Crystal & System & Functional & Remark & Lattice thermal conductivity at 300 K (perpendicular to c) [W/(m K)] & Lattice thermal conductivity at 300 K (along c) [W/(m K)] \\
\hline
beta-silicon nitride & substitutional Al on the Si site, charge 0, 1 unpaired e⁻, defect conc. 1E20/cm³ & HSE06 (partly with r²SCAN force constants) + T-matrix and Boltzmann transport & the same calculation in r2SCAN missed its lab check; leaves out scattering by the defect's spin or reorientation; this method makes the pure crystal's conductivity far too high & 93.5 & 180 \\